Calculated properties

[B2GP-PLYP-D3(BJ)//ωB97X-D3(BJ)] gaseous Ru(OMe)2, name: dimethoxoruthenium (remark: not checked against measurements): vertical ionization energy = 8.17 eV, VEA = 1.36 eV, adiabatic electron affinity (EA_a) = 1.50 eV, anion vertical electron detachment energy (VEDE) = 1.64 eV
[r2SCAN-D4//ωB97X-D3(BJ)] gaseous SiCl2(NCO), name: dichloro(isocyanato)silicon (remark: not checked against measurements): vertical ionization energy = 8.96 eV, adiabatic IP = 7.76 eV, VEA = 1.67 eV, adiabatic electron affinity (EA_a) = 2.66 eV, anion vertical electron detachment energy (VEDE) = 3.50 eV
[PBE0-D3(BJ)//ωB97X-D3(BJ)] gaseous HCOCl, name: formyl chloride: vertical ionization energy = 11.51 eV, adiabatic IP = 11.25 eV
[r2SCAN-D4//ωB97X-D3(BJ)] gaseous ZnCl2(AsH3), name: (arsine)dichlorozinc (remark: not checked against measurements): vertical ionization energy = 9.77 eV, VEA = 0.27 eV, adiabatic electron affinity (EA_a) = 0.99 eV, anion vertical electron detachment energy (VEDE) = 2.39 eV
[CCSD(T)//ωB97X-D3(BJ)] gaseous In(CF3), name: (trifluoromethyl)indium (remark: not checked against measurements): vertical ionization energy = 8.84 eV, adiabatic IP = 8.14 eV, VEA = 0.69 eV, adiabatic electron affinity (EA_a) = 0.77 eV, anion vertical electron detachment energy (VEDE) = 0.82 eV
[PBE0-D3(BJ)//ωB97X-D3(BJ)] gaseous SeF6, name: selenium hexafluoride (remark: not checked against measurements): vertical ionization energy = 15.10 eV, adiabatic ionization potential (cation consists of loosely bound fragments) = 14.21 eV, VEA = 1.67 eV, anion vertical electron detachment energy (VEDE) = 4.60 eV
[B2GP-PLYP-D3(BJ)//ωB97X-D3(BJ)] gaseous SnEt4, name: tetraethyltin (remark: not checked against measurements): vertical ionization energy = 8.75 eV, adiabatic IP = 7.90 eV
[CCSD(T)//ωB97X-D3(BJ)] gaseous IrCl(CO)3, name: tricarbonylchloroiridium (remark: not checked against measurements): vertical ionization energy = 9.24 eV, adiabatic IP = 9.11 eV, VEA = 1.21 eV, adiabatic electron affinity (EA_a) = 1.49 eV, anion vertical electron detachment energy (VEDE) = 1.69 eV
[ωB97M-V//ωB97X-D3(BJ)] gaseous BiCl, name: bismuth monochloride (remark: not checked against measurements): vertical ionization energy = 8.21 eV, adiabatic IP = 8.17 eV, VEA = 1.52 eV, adiabatic electron affinity (EA_a) = 1.73 eV, anion vertical electron detachment energy (VEDE) = 1.75 eV
[ωB97M-V//ωB97X-D3(BJ)] gaseous MoCl4(OtBu), name: (tert-butoxo)tetrachloromolybdenum (remark: not checked against measurements; far from the other functionals): vertical ionization energy = 8.93 eV
[r2SCAN-D4//ωB97X-D3(BJ)] gaseous Ru(dmbd), name: (2,3-dimethylbutadiene)ruthenium (remark: not checked against measurements): vertical ionization energy = 6.10 eV, adiabatic IP = 6.00 eV, VEA = 0.43 eV, adiabatic electron affinity (EA_a) = 0.46 eV, anion vertical electron detachment energy (VEDE) = 0.44 eV
[ωB97M-V//ωB97X-D3(BJ)] gaseous ReO3H, name: hydridotrioxorhenium (remark: not checked against measurements): vertical ionization energy = 12.53 eV, IP_ad (cation rearranges during geometry optimization) = 9.76 eV, VEA = 1.52 eV, adiabatic electron affinity (EA_a) = 1.82 eV
[CCSD(T)//ωB97X-D3(BJ)] gaseous SiEt, name: ethylsilicon (remark: not checked against measurements): vertical ionization energy = 7.02 eV, adiabatic IP = 6.82 eV, VEA = 0.82 eV, anion vertical electron detachment energy (VEDE) = 0.95 eV
[PBE0-D3(BJ)//ωB97X-D3(BJ)] gaseous W(NO), name: nitrosyltungsten (remark: not checked against measurements; a ground state's spin is unsure): vertical ionization energy = 8.16 eV, adiabatic IP = 8.08 eV, VEA = 1.47 eV, adiabatic electron affinity (EA_a) = 1.52 eV, anion vertical electron detachment energy (VEDE) = 1.56 eV
[r2SCAN-D4//ωB97X-D3(BJ)] gaseous BEt, name: ethylboron (remark: this method's mean absolute error is over its lab check's limit): vertical ionization energy = 8.18 eV
[B2GP-PLYP-D3(BJ)//ωB97X-D3(BJ)] gaseous Sn(O)Me, name: methyloxotin (remark: not checked against measurements): vertical ionization energy = 8.85 eV, IP_ad (cation rearranges during geometry optimization) = 5.11 eV, VEA = 2.42 eV, adiabatic electron affinity (EA_a) = 2.49 eV, anion vertical electron detachment energy (VEDE) = 2.57 eV
[ωB97M-V//ωB97X-D3(BJ)] gaseous Ru(MeCp), name: (methylcyclopentadienyl)ruthenium: vertical ionization energy = 5.58 eV
[PBE0-D3(BJ)//ωB97X-D3(BJ)] gaseous SH(NEtMe), name: (ethylmethylamido)hydridosulfur (remark: not checked against measurements): vertical ionization energy = 8.85 eV, adiabatic IP = 7.53 eV, AEA (anion consists of loosely bound fragments) = 0.24 eV, vertical electron detachment energy of the weakly bound anionic fragment complex = 2.57 eV
[r2SCAN-D4//ωB97X-D3(BJ)] gaseous WFCl5, name: pentachlorofluorotungsten (remark: not checked against measurements): vertical ionization energy = 10.65 eV, adiabatic IP = 10.18 eV, VEA = 3.54 eV, adiabatic electron affinity (EA_a) = 3.80 eV, anion vertical electron detachment energy (VEDE) = 3.89 eV
[ωB97M-V//ωB97X-D3(BJ)] gaseous ReS2, name: rhenium disulfide (remark: not checked against measurements): vertical ionization energy = 8.88 eV, VEA = 2.71 eV, adiabatic electron affinity (EA_a) = 2.79 eV, anion vertical electron detachment energy (VEDE) = 2.92 eV
[ωB97M-V//ωB97X-D3(BJ)] gaseous AlBr3(SMe2), name: tribromo(dimethyl sulfide)aluminium (remark: not checked against measurements): vertical ionization energy = 10.02 eV, adiabatic IP = 9.39 eV, AEA (anion consists of loosely bound fragments) = 1.19 eV
[B2GP-PLYP-D3(BJ)//ωB97X-D3(BJ)] gaseous WMe4, name: tetramethyltungsten (remark: not checked against measurements): vertical ionization energy = 6.80 eV, adiabatic IP = 6.54 eV, adiabatic electron affinity (EA_a) = 0.13 eV, anion vertical electron detachment energy (VEDE) = 0.75 eV
[ωB97M-V//ωB97X-D3(BJ)] gaseous InCl(OMe), name: chloro(methoxo)indium (remark: not checked against measurements): vertical ionization energy = 8.72 eV, adiabatic IP = 7.77 eV, VEA = 2.36 eV, adiabatic electron affinity (EA_a) = 2.98 eV, anion vertical electron detachment energy (VEDE) = 3.42 eV
[B2GP-PLYP-D3(BJ)//ωB97X-D3(BJ)] gaseous CuCp(CNMe), name: (cyclopentadienyl)(methyl isocyanide)copper (remark: not checked against measurements): vertical ionization energy = 7.19 eV, adiabatic IP = 7.10 eV